Computed values

Within PBEsol, a Zn<sub>i</sub> center in beta-trisilicon tetranitride (charge state +2) is found to have a nearest-neighbor Zn–N distance (3 N atoms) of 2.19 Å.